{"formula": "free-standing wurtzite (P6_3mc) ZnO(10-10) slab with 6 cation layers", "case": "1 Ca_Zn in a bare 2×1 cell of 34 Å², dopants in the first subsurface cation layer", "xc": "LDA on r2SCAN+rVV10 geometries", "remark": "the same calculation in r2SCAN+rVV10 missed its lab check", "Ca segregation energy from the middle of the slab, negative values favourable [eV per Ca]": 0.015}
{"formula": "a free-standing (001) film of 6 cation layers cut from polar orthorhombic (Pca21) ZrO2", "case": "polar axis c, 1×2 cell, with 2 × (OH⁻ added on the positive face and H⁺ added on the negative face), doped with 1 Ca for Zr and 1 O vacancy per 53 Å² cell, dopants in the outermost cation layer at the polarization's positive face", "xc": "PBEsol on r2SCAN+rVV10 geometries", "remark": "the same calculation in r2SCAN+rVV10 missed its lab check; the doped film is only metastable; includes a rearrangement of a face with the dopants in the middle", "Ca segregation energy from the middle of the slab, negative values favourable [eV per Ca]": -0.379}